DFT (PBE) gives potassium hypomanganate (K3MnO4) (space group Pmn2_1) a calculated minimum direct band gap of 1.35 eV.
r2SCAN+rVV10 predicts that sodium gold antimonide (Na3Au3Sb2) (space group R-3m) has a total magnetic moment per atom of 0.00 μB per atom.